aqueous In–As oxidation reaction between H2O2 and the In(OH)2(H2O)–AsH2 molecular cluster model of InAs, explicit solvation by 3 extra waters, 1 molar etchant, oxidation in more than one elementary step | ωB97M-V/SMD//B3LYP-D4 (remark: this method missed its lab check; B3LYP-D4 and ωB97M-V disagree, so the saddle may be misplaced; probably too high, as this functional overestimates saddles with a long O-O bond; the metal has fewer neighbors than in many solids, so may react far more easily than its film; the metal may hold too few waters; ωB97M-V's barriers on metals are below measured ones) | ΔG‡ at 25 °C (maximum rise in G from the reactants or any prior minimum): 125.5 kJ mol⁻¹ | decadic logarithm of the Eyring–Polanyi rate per bond in s⁻¹ at 25 °C with etchant at 1 mol dm⁻³: -9.2